Relaxed structures from a DFT study of the reaction O-Zr(MeCp)2(OMe)* + H2O → O-Zr(MeCp)2(OH)* + MeOH (co-reactant's ligand exchange; following O-H* + Zr(MeCp)2Me(OMe) → O-Zr(MeCp)2(OMe)* + CH4; the grafted Zr is bonded to one O of the surface) on α-cristobalite SiO2(101) with 4.9 single silanols per nm²

They can include metastable forms, forms that only their symmetry keeps from distorting, and reference structures, such as a clean host or a free molecule. Many lattices were held, and may come from another functional. Learned potentials proposed many of the starting structures, and made any amorphous part.

A slab (13 C, 34 H, 66 O, 32 Si and 1 Zr atoms), relaxed in r2SCAN+rVV10 with the first 40 atoms held:
146
Lattice="12.8567 0 0 -2.0524 12.6918 0 0 0 27.5" pbc="T T F"
H 7.08 2.814 6
H 3.353 5.987 6
H -0.375 9.16 6
H 8.755 12.333 6
H 1.73 0.184 6.474
H 10.859 3.357 6.474
H 7.132 6.53 6.474
H 3.405 9.703 6.474
O 5.86 1.102 7.332
O 2.133 4.275 7.332
O 11.262 7.448 7.332
O 7.535 10.621 7.332
Si 6.589 2.542 7.355
Si 2.862 5.715 7.355
Si -0.866 8.888 7.355
Si 8.264 12.061 7.355
Si 2.254 0.294 7.843
O 9.266 0.518 7.774
Si 11.383 3.467 7.843
O 5.539 3.691 7.774
Si 7.656 6.64 7.843
O 1.812 6.864 7.774
Si 3.929 9.813 7.843
O 10.942 10.037 7.774
O 0 2.816 7.898
O 9.129 5.989 7.898
O 5.402 9.162 7.898
O 1.675 12.335 7.898
Si 5.232 0.017 8.345
O 2.383 1.84 8.29
Si 1.505 3.19 8.345
O 11.512 5.013 8.29
Si 10.634 6.363 8.345
O 7.785 8.186 8.29
Si 6.907 9.536 8.345
O 4.058 11.358 8.29
O 7.806 2.577 8.414
O 4.078 5.75 8.414
O 0.351 8.923 8.414
O 9.48 12.096 8.414
Si 9.101 1.721 8.845
Si 5.373 4.888 8.845
O 10.409 2.672 8.869
O 6.68 5.841 8.869
Si 1.655 8.07 8.857
O 2.958 9.021 8.865
Si 10.778 11.24 8.857
O -0.773 12.192 8.867
O 5.293 0.653 9.821
O 1.537 3.814 9.831
O 10.698 6.956 9.845
O 6.909 10.172 9.835
O 8.852 1.163 10.335
O 5.132 4.265 10.314
O 1.493 7.535 10.377
O 10.562 10.693 10.364
O 1.798 11.657 11.215
Si 4.641 0.378 11.266
O 0.1 2.161 11.298
Si 0.906 3.564 11.289
O 9.231 5.301 11.281
Si 10.044 6.701 11.292
O 5.553 8.467 11.278
Si 6.293 9.911 11.305
O 3.594 1.577 11.567
O -0.1 4.786 11.624
O 9.039 7.923 11.599
O 5.265 11.079 11.718
Si 9.393 1.318 11.846
Si 5.671 4.438 11.825
O 10.864 0.67 11.943
Si 1.988 7.745 11.909
Si 11.081 10.869 11.892
O 7.141 3.779 11.966
O -0.295 10.257 12.039
O 5.819 6.002 12.184
O 3.452 7.111 12.156
O 9.536 2.872 12.307
Si 8.649 4.224 12.335
O -1.687 12.42 12.346
O 5.793 0.396 12.394
Si 12.363 1.096 12.373
O 2.08 3.571 12.401
O 11.182 6.684 12.447
Si 5.025 7.395 12.374
O 2.073 9.295 12.354
O 7.495 9.916 12.394
Si 1.229 10.68 12.383
Si 3.388 2.674 12.739
Si 8.806 9.042 12.744
O 8.384 0.552 12.834
O 4.659 3.679 12.833
Si -0.296 5.905 12.776
O 0.94 6.943 12.852
O 10.076 10.035 12.855
Si 5.052 12.233 12.852
O 8.738 4.964 13.791
O 1.318 11.483 13.786
O 12.435 1.712 13.873
O 5.295 7.945 13.879
H 12.275 2.656 13.988
H 3.045 0.963 14.108
H 6.227 8.048 14.124
O 3.19 1.921 14.158
O -0.445 5.157 14.221
O 8.462 8.289 14.152
H 8.837 7.407 14.269
O 4.869 11.645 14.313
H 1.935 11.249 14.533
H 5.48 1.519 14.641
H 8.469 4.453 14.56
H 0.312 5.236 14.807
H 3.308 9.023 14.829
H 6.939 10.213 14.939
H 8.135 1.548 15.042
H 1.594 9.159 15.296
C 5.976 1.437 15.596
C 2.625 9.356 15.616
C 7.379 1.47 15.812
O 2.786 10.746 15.878
C 6.636 10.295 15.97
H 5.229 8.591 16.214
Zr 4.618 11.779 16.326
H 2.819 8.763 16.519
H 3.37 0.36 16.638
C 5.712 9.461 16.635
H 7.701 12.126 16.63
H 3.374 2.108 16.673
C 5.333 1.263 16.84
C 7.009 11.326 16.852
C 3.859 1.227 17.097
C 7.607 1.33 17.197
H 2.505 10.991 17.457
H 8.569 1.318 17.689
C 6.355 1.175 17.827
C 5.553 9.935 17.965
C 6.328 11.107 18.086
H 3.647 1.216 18.171
O 2.985 11.299 18.277
H 2.5 12.07 18.586
H 3.88 8.798 18.706
H 6.198 1.037 18.89
H 6.41 11.713 18.98
C 4.812 9.244 19.058
H 5.432 8.436 19.462
H 4.568 9.927 19.872

A slab (13 C, 34 H, 66 O, 32 Si and 1 Zr atoms), relaxed in r2SCAN+rVV10 with the first 40 atoms held:
146
Lattice="12.8567 0 0 -2.0524 12.6918 0 0 0 27.5" pbc="T T F"
H 7.08 2.814 6
H 3.353 5.987 6
H -0.375 9.16 6
H 8.755 12.333 6
H 1.73 0.184 6.474
H 10.859 3.357 6.474
H 7.132 6.53 6.474
H 3.405 9.703 6.474
O 5.86 1.102 7.332
O 2.133 4.275 7.332
O 11.262 7.448 7.332
O 7.535 10.621 7.332
Si 6.589 2.542 7.355
Si 2.862 5.715 7.355
Si -0.866 8.888 7.355
Si 8.264 12.061 7.355
Si 2.254 0.294 7.843
O 9.266 0.518 7.774
Si 11.383 3.467 7.843
O 5.539 3.691 7.774
Si 7.656 6.64 7.843
O 1.812 6.864 7.774
Si 3.929 9.813 7.843
O 10.942 10.037 7.774
O 0 2.816 7.898
O 9.129 5.989 7.898
O 5.402 9.162 7.898
O 1.675 12.335 7.898
Si 5.232 0.017 8.345
O 2.383 1.84 8.29
Si 1.505 3.19 8.345
O 11.512 5.013 8.29
Si 10.634 6.363 8.345
O 7.785 8.186 8.29
Si 6.907 9.536 8.345
O 4.058 11.358 8.29
O 7.806 2.577 8.414
O 4.078 5.75 8.414
O 0.351 8.923 8.414
O 9.48 12.096 8.414
Si 9.103 1.724 8.833
Si 5.374 4.888 8.85
O 10.41 2.674 8.869
O 6.681 5.842 8.869
Si 1.654 8.069 8.856
O 2.958 9.02 8.866
Si 10.776 11.239 8.855
O -0.773 12.189 8.867
O 5.315 0.651 9.82
O 1.557 3.8 9.84
O 10.694 6.951 9.848
O 6.889 10.165 9.842
O 8.856 1.143 10.31
O 5.147 4.286 10.332
O 1.486 7.52 10.37
O 10.536 10.687 10.354
O 1.849 11.623 11.195
Si 4.677 0.35 11.266
O 0.164 2.114 11.299
Si 0.955 3.524 11.307
O 9.254 5.276 11.29
Si 10.063 6.676 11.304
O 5.611 8.424 11.317
Si 6.317 9.883 11.328
O 3.621 1.535 11.579
O 9.051 7.884 11.641
O -0.065 4.728 11.662
Si 9.441 1.289 11.799
Si 5.701 4.425 11.844
O 5.266 11.013 11.796
O 10.91 0.636 11.872
Si 2.001 7.714 11.896
O -0.274 10.202 11.93
Si 11.102 10.831 11.867
O 7.173 3.763 11.959
O 3.469 7.079 12.108
O 9.581 2.838 12.273
Si 8.687 4.185 12.339
O 5.834 5.977 12.262
Si 1.232 10.645 12.333
O -1.654 12.374 12.348
O 5.832 0.377 12.393
Si 12.397 1.048 12.353
O 2.127 3.52 12.425
O 11.216 6.651 12.442
Si 5.027 7.372 12.405
O 2.079 9.26 12.355
O 7.545 9.92 12.387
O 8.443 0.516 12.784
Si 3.439 2.622 12.763
O 4.708 3.631 12.845
Si -0.27 5.869 12.791
O 0.972 6.9 12.849
Si 8.835 9.029 12.761
O 10.127 9.995 12.855
Si 5.094 12.233 12.862
O 1.301 11.47 13.718
O 8.791 4.876 13.813
O 12.407 1.657 13.86
O 5.2 7.951 13.915
H 12.245 2.601 13.97
H 3.175 0.882 14.103
O 3.272 1.847 14.177
H 6.112 8.059 14.22
O 8.477 8.323 14.189
O -0.434 5.157 14.251
H 8.859 7.452 14.348
H 6.718 2.156 14.401
O 4.961 11.778 14.385
H 8.651 4.295 14.57
H 1.347 10.988 14.6
H 0.346 5.175 14.811
H 9.306 1.5 14.866
H 2.948 9.003 15.032
H 1.303 8.373 15.253
H 7.078 10.013 15.307
C 7.184 2.019 15.37
C 8.546 1.676 15.614
C 2.096 8.961 15.72
H 4.454 2.259 16.026
O 1.563 10.257 15.988
H 4.765 9.155 16.344
C 6.675 10.286 16.271
Zr 5.181 12.325 16.305
H 2.263 10.836 16.381
C 6.523 2.124 16.616
H 2.401 8.463 16.648
H 4.709 0.191 16.816
C 5.45 9.842 16.821
C 5.112 2.542 16.851
H 5.054 3.633 16.936
O 3.249 12.128 16.898
C 8.719 1.568 17.011
H 8.197 11.709 17.04
C 7.253 11.199 17.174
H 9.643 1.327 17.517
C 7.47 1.813 17.626
H 4.726 2.133 17.79
C 5.277 10.451 18.091
C 6.381 11.31 18.295
H 3.2 10.117 18.528
H 7.264 1.793 18.689
C 4.157 10.209 19.045
H 6.541 11.928 19.169
H 4.33 9.284 19.604
H 4.068 11.024 19.766

A slab (13 C, 34 H, 66 O, 32 Si and 1 Zr atoms), relaxed in r2SCAN+rVV10 with the first 40 atoms held:
146
Lattice="12.8567 0 0 -2.0524 12.6918 0 0 0 27.5" pbc="T T F"
H 7.08 2.814 6
H 3.353 5.987 6
H -0.375 9.16 6
H 8.755 12.333 6
H 1.73 0.184 6.474
H 10.859 3.357 6.474
H 7.132 6.53 6.474
H 3.405 9.703 6.474
O 5.86 1.102 7.332
O 2.133 4.275 7.332
O 11.262 7.448 7.332
O 7.535 10.621 7.332
Si 6.589 2.542 7.355
Si 2.862 5.715 7.355
Si -0.866 8.888 7.355
Si 8.264 12.061 7.355
Si 2.254 0.294 7.843
O 9.266 0.518 7.774
Si 11.383 3.467 7.843
O 5.539 3.691 7.774
Si 7.656 6.64 7.843
O 1.812 6.864 7.774
Si 3.929 9.813 7.843
O 10.942 10.037 7.774
O 0 2.816 7.898
O 9.129 5.989 7.898
O 5.402 9.162 7.898
O 1.675 12.335 7.898
Si 5.232 0.017 8.345
O 2.383 1.84 8.29
Si 1.505 3.19 8.345
O 11.512 5.013 8.29
Si 10.634 6.363 8.345
O 7.785 8.186 8.29
Si 6.907 9.536 8.345
O 4.058 11.358 8.29
O 7.806 2.577 8.414
O 4.078 5.75 8.414
O 0.351 8.923 8.414
O 9.48 12.096 8.414
Si 9.111 1.722 8.846
Si 10.776 11.239 8.849
O 10.409 2.681 8.863
Si 5.378 4.892 8.852
O 6.679 5.849 8.866
Si 1.647 8.065 8.852
O 2.956 9.013 8.869
O -0.773 12.189 8.867
O 5.292 0.624 9.841
O 1.536 3.83 9.823
O 10.704 7.002 9.817
O 6.865 10.141 9.857
O 8.957 1.143 10.342
O 5.188 4.31 10.349
O 1.41 7.49 10.343
O 10.522 10.672 10.337
O 0.133 2.098 11.215
O 9.164 5.346 11.165
Si 9.993 6.736 11.229
O 1.808 11.622 11.245
Si 4.644 0.347 11.292
Si 0.879 3.537 11.26
O 5.471 8.517 11.385
Si 6.279 9.927 11.354
O 8.986 7.954 11.529
O 3.595 1.549 11.593
O -0.171 4.713 11.609
Si 11.077 10.824 11.849
O 5.309 11.134 11.804
Si 9.439 1.398 11.865
Si 5.661 4.494 11.886
Si 1.896 7.653 11.877
O -0.305 10.192 11.937
O 3.367 7.011 12.046
O 7.144 3.897 12.124
O 10.896 0.762 12.151
O 9.579 2.975 12.203
Si 8.687 4.312 12.323
O 5.762 6.056 12.292
O 2.033 9.199 12.322
O -1.655 12.377 12.286
Si 12.457 1.086 12.374
O 2.044 3.559 12.381
O 11.124 6.704 12.387
Si 4.885 7.407 12.407
O 7.496 9.907 12.426
Si 1.203 10.595 12.351
O 5.768 0.382 12.452
Si 3.355 2.674 12.73
Si -0.409 5.845 12.745
Si 8.809 9.018 12.736
O 8.36 0.703 12.818
O 4.617 3.684 12.822
O 0.859 6.844 12.828
O 10.082 10.01 12.829
Si 5.095 12.324 12.904
O -0.147 1.795 13.825
O 8.915 5.027 13.779
O 1.292 11.291 13.81
O 4.904 7.967 13.942
H 0.772 1.771 14.136
O 3.002 1.937 14.144
H 9.824 4.985 14.114
H 8.757 7.271 14.136
O 8.565 8.219 14.129
H 3.26 1.007 14.214
O -0.765 5.119 14.163
H -0.418 4.226 14.29
H 6.29 2.305 14.432
H 5.757 8.005 14.391
H 1.895 10.787 14.43
O 5.003 11.819 14.416
H 8.831 11.803 14.666
H 10.062 2.484 14.784
H 3.374 9.166 14.792
H 6.826 9.795 14.904
H 3.844 10.619 14.865
O 3.128 10.019 15.18
C 6.21 2.715 15.443
H 5.309 3.336 15.461
H 4.74 0.15 15.586
H 7.072 3.365 15.607
H 9.832 10.672 15.578
C 9.092 11.472 15.676
O 9.055 1.03 15.804
C 9.864 2.16 15.813
C 6.876 10.152 15.921
H 9.566 12.312 16.187
H 10.831 1.948 16.288
Zr 5.723 12.371 16.316
C 5.361 0.456 16.417
H 9.383 2.99 16.351
C 7.892 10.993 16.421
C 6.136 1.641 16.475
H 5.012 9.338 16.852
C 5.916 9.924 16.941
C 3.542 12.384 17.583
C 6.844 1.606 17.702
C 7.537 11.318 17.756
H 3.105 11.421 17.807
H 7.544 2.361 18.039
C 6.335 10.638 18.082
C 6.517 0.413 18.384
H 8.103 11.965 18.415
H 5.827 10.662 19.035
H 6.894 0.115 19.352

A slab (13 C, 34 H, 66 O, 32 Si and 1 Zr atoms), relaxed in r2SCAN+rVV10 with the first 40 atoms held:
146
Lattice="12.8567 0 0 -2.0524 12.6918 0 0 0 27.5" pbc="T T F"
H 7.08 2.814 6
H 3.353 5.987 6
H -0.375 9.16 6
H 8.755 12.333 6
H 1.73 0.184 6.474
H 10.859 3.357 6.474
H 7.132 6.53 6.474
H 3.405 9.703 6.474
O 5.86 1.102 7.332
O 2.133 4.275 7.332
O 11.262 7.448 7.332
O 7.535 10.621 7.332
Si 6.589 2.542 7.355
Si 2.862 5.715 7.355
Si -0.866 8.888 7.355
Si 8.264 12.061 7.355
Si 2.254 0.294 7.843
O 9.266 0.518 7.774
Si 11.383 3.467 7.843
O 5.539 3.691 7.774
Si 7.656 6.64 7.843
O 1.812 6.864 7.774
Si 3.929 9.813 7.843
O 10.942 10.037 7.774
O 0 2.816 7.898
O 9.129 5.989 7.898
O 5.402 9.162 7.898
O 1.675 12.335 7.898
Si 5.232 0.017 8.345
O 2.383 1.84 8.29
Si 1.505 3.19 8.345
O 11.512 5.013 8.29
Si 10.634 6.363 8.345
O 7.785 8.186 8.29
Si 6.907 9.536 8.345
O 4.058 11.358 8.29
O 7.806 2.577 8.414
O 4.078 5.75 8.414
O 0.351 8.923 8.414
O 9.48 12.096 8.414
Si 9.11 1.724 8.841
O 10.409 2.681 8.864
Si 5.377 4.891 8.857
O 6.679 5.848 8.866
Si 1.647 8.065 8.853
O 2.956 9.013 8.869
Si 10.776 11.238 8.853
O -0.773 12.188 8.867
O 5.295 0.619 9.842
O 1.544 3.831 9.822
O 10.692 7.014 9.815
O 6.875 10.151 9.849
O 8.945 1.149 10.336
O 1.412 7.485 10.343
O 10.523 10.678 10.346
O 5.195 4.311 10.357
O 0.139 2.099 11.206
O 9.175 5.352 11.164
Si 9.997 6.746 11.235
O 1.792 11.618 11.232
Si 4.638 0.336 11.288
Si 0.891 3.535 11.26
Si 6.277 9.926 11.336
O 5.49 8.505 11.355
O 3.6 1.545 11.59
O -0.158 4.711 11.611
O 8.988 7.955 11.566
O 5.298 11.131 11.773
Si 9.432 1.406 11.853
Si 5.665 4.493 11.898
Si 1.9 7.654 11.876
Si 11.067 10.831 11.865
O 3.374 7.018 12.049
O -0.318 10.195 11.963
O 10.89 0.766 12.127
O 7.155 3.908 12.137
O 9.581 2.977 12.21
Si 8.698 4.323 12.325
O 5.755 6.055 12.303
O 2.028 9.202 12.312
O -1.665 12.386 12.298
Si 12.449 1.095 12.364
O 2.057 3.552 12.382
O 11.138 6.71 12.38
Si 4.893 7.418 12.399
O 7.485 9.928 12.415
Si 1.199 10.597 12.353
O 5.761 0.356 12.452
Si 3.365 2.662 12.735
Si -0.399 5.845 12.742
O 8.351 0.706 12.806
O 4.639 3.66 12.837
O 0.87 6.842 12.83
Si 8.788 9.036 12.755
O 10.062 10.028 12.849
Si 5.095 12.305 12.887
O -0.177 1.828 13.808
O 8.946 5.031 13.78
O 1.317 11.293 13.805
O 4.922 8.019 13.915
O 3.015 1.913 14.142
H 9.869 5.026 14.082
H 8.088 11.914 14.054
H 3.28 0.984 14.215
H 0.723 1.758 14.163
O -0.765 5.118 14.157
H 8.69 7.315 14.182
O 8.484 8.259 14.151
H -0.431 4.219 14.272
H 5.784 8.246 14.285
H 1.942 10.791 14.413
O 5.062 11.794 14.401
H 5.862 1.726 14.525
H 3.395 9.178 14.784
H 3.873 10.61 15.001
H 8.234 2.83 15.1
C 8.066 11.989 15.131
O 3.117 10.012 15.19
H 10.54 1.45 15.486
C 6.317 1.766 15.505
C 7.577 2.337 15.803
H 7.596 9.899 15.76
C 10.312 0.47 15.883
C 7.797 10.927 16.031
H 2.239 12.472 16.087
Zr 5.814 12.539 16.213
C 5.76 1.24 16.693
H 3.622 1.286 16.72
C 4.436 0.564 16.836
C 7.801 2.181 17.191
C 10.159 0.129 17.257
O 4.93 11.22 17.317
C 7.851 11.431 17.349
C 6.689 1.497 17.736
H 8.664 2.531 17.737
H 4.336 0.099 17.818
H 3.208 10.232 17.789
H 10.272 0.799 18.099
C 4.105 10.633 18.274
H 7.101 9.733 18.41
C 7.678 10.639 18.601
H 6.562 1.206 18.771
H 4.624 9.809 18.78
H 8.651 10.339 19.003
H 3.801 11.364 19.036
H 7.162 11.212 19.376

A slab (13 C, 34 H, 66 O, 32 Si and 1 Zr atoms), relaxed in r2SCAN+rVV10 with the first 40 atoms held:
146
Lattice="12.8567 0 0 -2.0524 12.6918 0 0 0 27.5" pbc="T T F"
H 7.08 2.814 6
H 3.353 5.987 6
H -0.375 9.16 6
H 8.755 12.333 6
H 1.73 0.184 6.474
H 10.859 3.357 6.474
H 7.132 6.53 6.474
H 3.405 9.703 6.474
O 5.86 1.102 7.332
O 2.133 4.275 7.332
O 11.262 7.448 7.332
O 7.535 10.621 7.332
Si 6.589 2.542 7.355
Si 2.862 5.715 7.355
Si -0.866 8.888 7.355
Si 8.264 12.061 7.355
Si 2.254 0.294 7.843
O 9.266 0.518 7.774
Si 11.383 3.467 7.843
O 5.539 3.691 7.774
Si 7.656 6.64 7.843
O 1.812 6.864 7.774
Si 3.929 9.813 7.843
O 10.942 10.037 7.774
O 0 2.816 7.898
O 9.129 5.989 7.898
O 5.402 9.162 7.898
O 1.675 12.335 7.898
Si 5.232 0.017 8.345
O 2.383 1.84 8.29
Si 1.505 3.19 8.345
O 11.512 5.013 8.29
Si 10.634 6.363 8.345
O 7.785 8.186 8.29
Si 6.907 9.536 8.345
O 4.058 11.358 8.29
O 7.806 2.577 8.414
O 4.078 5.75 8.414
O 0.351 8.923 8.414
O 9.48 12.096 8.414
Si 9.11 1.722 8.843
O 10.409 2.681 8.864
Si 5.378 4.891 8.855
O 6.679 5.849 8.866
Si 1.647 8.064 8.852
O 2.955 9.015 8.869
Si 10.777 11.238 8.852
O -0.773 12.189 8.867
O 5.288 0.623 9.841
O 1.541 3.844 9.815
O 10.698 7.008 9.816
O 6.86 10.163 9.846
O 8.949 1.141 10.337
O 1.424 7.47 10.338
O 10.529 10.674 10.343
O 5.203 4.304 10.354
O 0.156 2.101 11.2
O 9.186 5.346 11.177
Si 10.004 6.742 11.237
Si 4.645 0.354 11.297
Si 0.889 3.546 11.253
Si 6.274 9.935 11.34
O 1.804 11.633 11.26
O 5.487 8.515 11.351
O 3.607 1.562 11.604
O -0.17 4.713 11.607
O 8.994 7.952 11.555
O 5.298 11.127 11.822
Si 9.449 1.392 11.853
Si 5.681 4.495 11.891
Si 1.915 7.643 11.869
Si 11.085 10.827 11.857
O -0.301 10.19 11.95
O 10.91 0.759 12.121
O 7.165 3.899 12.139
O 3.388 7.009 12.055
O 9.593 2.965 12.204
Si 8.711 4.308 12.332
O 5.782 6.06 12.278
O 2.049 9.194 12.287
O -1.642 12.383 12.285
O 5.78 0.392 12.448
Si 12.47 1.091 12.356
O 2.063 3.588 12.365
O 11.144 6.718 12.385
Si 4.909 7.415 12.391
O 7.5 9.928 12.399
Si 1.215 10.584 12.357
Si 3.363 2.696 12.731
Si -0.395 5.849 12.741
Si 8.802 9.037 12.739
O 8.381 0.693 12.822
O 4.647 3.681 12.837
O 0.881 6.837 12.825
O 10.08 10.023 12.84
Si 5.097 12.326 12.914
O -0.153 1.822 13.799
O 8.957 5.002 13.794
O 1.329 11.233 13.828
O 4.965 8.002 13.914
H 0.754 1.773 14.141
O 2.974 1.981 14.144
H 9.883 5 14.09
O 8.491 8.272 14.14
O -0.76 5.124 14.158
H 8.728 7.337 14.194
H 3.31 1.087 14.295
H -0.418 4.23 14.284
H 5.842 8.177 14.278
H 1.958 10.719 14.421
H 7.799 11.157 14.421
O 5.019 11.866 14.444
H 5.867 1.842 14.522
H 10.368 1.068 14.814
H 3.486 9.15 14.769
H 3.88 10.6 15.035
O 3.156 9.956 15.193
H 8.134 2.982 15.37
C 7.87 11.645 15.383
C 6.222 1.847 15.543
C 10.168 0.336 15.582
H 2.122 12.556 15.764
C 7.43 2.437 15.985
H 6.564 9.223 16.289
Zr 5.701 12.633 16.28
C 4.279 0.501 16.647
C 5.575 1.242 16.649
C 7.677 11.03 16.641
H 3.434 1.196 16.665
H 8.257 8.97 16.711
C 7.382 9.592 16.914
C 10.128 0.582 16.97
O 4.826 11.268 17.331
H 10.299 1.534 17.45
C 7.529 2.212 17.381
H 2.143 12.543 17.519
C 7.786 12.05 17.621
C 6.392 1.477 17.783
H 3.272 10.046 17.824
H 8.32 2.557 18.031
H 7.086 9.452 17.955
C 4.067 10.628 18.305
H 7.668 11.904 18.688
H 6.183 1.126 18.786
H 4.691 9.947 18.899
H 3.608 11.353 18.991

A slab (13 C, 34 H, 66 O, 32 Si and 1 Zr atoms), relaxed in r2SCAN+rVV10 with the first 40 atoms held:
146
Lattice="12.8567 0 0 -2.0524 12.6918 0 0 0 27.5" pbc="T T F"
H 7.08 2.814 6
H 3.353 5.987 6
H -0.375 9.16 6
H 8.755 12.333 6
H 1.73 0.184 6.474
H 10.859 3.357 6.474
H 7.132 6.53 6.474
H 3.405 9.703 6.474
O 5.86 1.102 7.332
O 2.133 4.275 7.332
O 11.262 7.448 7.332
O 7.535 10.621 7.332
Si 6.589 2.542 7.355
Si 2.862 5.715 7.355
Si -0.866 8.888 7.355
Si 8.264 12.061 7.355
Si 2.254 0.294 7.843
O 9.266 0.518 7.774
Si 11.383 3.467 7.843
O 5.539 3.691 7.774
Si 7.656 6.64 7.843
O 1.812 6.864 7.774
Si 3.929 9.813 7.843
O 10.942 10.037 7.774
O 0 2.816 7.898
O 9.129 5.989 7.898
O 5.402 9.162 7.898
O 1.675 12.335 7.898
Si 5.232 0.017 8.345
O 2.383 1.84 8.29
Si 1.505 3.19 8.345
O 11.512 5.013 8.29
Si 10.634 6.363 8.345
O 7.785 8.186 8.29
Si 6.907 9.536 8.345
O 4.058 11.358 8.29
O 7.806 2.577 8.414
O 4.078 5.75 8.414
O 0.351 8.923 8.414
O 9.48 12.096 8.414
Si 9.115 1.725 8.839
Si 1.644 8.062 8.849
Si 10.777 11.238 8.847
O 10.41 2.685 8.865
Si 5.376 4.89 8.854
O 6.678 5.849 8.868
O 2.954 9.015 8.87
O -0.771 12.188 8.868
O 1.552 3.886 9.79
O 10.687 7.013 9.818
O 5.242 0.583 9.872
O 6.897 10.15 9.852
O 8.984 1.136 10.331
O 5.201 4.281 10.344
O 1.397 7.455 10.324
O 10.531 10.665 10.332
O 0.299 2.074 11.18
Si 0.947 3.556 11.237
O 9.251 5.324 11.203
Si 10.051 6.732 11.267
O 5.538 8.494 11.349
Si 4.701 0.35 11.38
Si 6.343 9.9 11.353
O 1.912 11.612 11.492
O -0.167 4.655 11.623
O 9.037 7.923 11.645
Si 9.559 1.369 11.823
O 3.674 1.541 11.77
Si 1.956 7.577 11.834
O -0.247 10.109 11.835
Si -1.699 10.805 11.818
O 5.35 11.086 11.82
Si 5.734 4.469 11.863
O 3.435 6.922 11.9
O 11.035 0.758 12.051
O 7.213 3.848 12.061
O 9.649 2.934 12.214
O 5.846 6.034 12.245
O -1.516 12.358 12.236
Si 12.595 1.064 12.323
O 2.15 3.661 12.302
Si 8.748 4.269 12.326
Si 4.931 7.363 12.323
O 2.095 9.114 12.295
O 11.223 6.707 12.38
O 7.557 9.9 12.422
Si 1.219 10.474 12.426
O 5.918 0.42 12.464
O 8.547 0.596 12.794
Si 3.398 2.767 12.801
Si -0.347 5.805 12.752
O 0.965 6.749 12.817
Si 8.888 9.056 12.795
O 10.149 10.064 12.839
O 4.725 3.699 12.869
Si 5.223 12.296 12.891
O -0.052 1.766 13.782
O 8.894 4.94 13.806
O 4.981 7.983 13.824
O 1.069 10.902 13.964
H 0.869 1.807 14.096
H 9.793 4.972 14.164
O -0.701 5.104 14.181
H 5.161 0.328 14.33
O 2.909 2.242 14.252
H -0.399 4.194 14.297
H 8.48 7.466 14.303
O 8.764 8.386 14.264
H 1.565 11.641 14.377
O 5.093 11.875 14.431
H 4.608 7.463 14.54
H 3.462 1.538 14.675
H 7.888 2.167 14.658
H 10.185 0.757 14.838
O 4.458 0.286 14.999
H 6.315 9.344 15.016
H 3.524 9.411 15.502
C 8.34 1.796 15.568
C 9.551 1.055 15.662
H 4.95 0.092 15.849
C 6.294 9.694 16.036
H 8.374 10.417 16.338
Zr 5.702 12.12 16.358
H 5.815 2.634 16.472
C 3.785 9.2 16.542
H 3.707 8.117 16.699
C 7.373 10.29 16.728
C 7.825 1.986 16.865
C 5.155 9.696 16.879
C 9.779 0.779 17.024
O 3.855 12.487 17.098
C 6.606 2.769 17.214
H 6.848 3.837 17.246
H 3.028 9.665 17.177
H 10.623 0.237 17.425
C 8.695 1.317 17.766
C 6.913 10.645 18.023
C 5.554 10.281 18.112
H 4.282 0.433 18.181
H 6.211 2.49 18.192
C 3.139 12.525 18.303
H 2.842 11.516 18.62
H 8.572 1.269 18.842
H 7.496 11.115 18.803
H 4.911 10.435 18.969
H 5.788 0.281 19.108
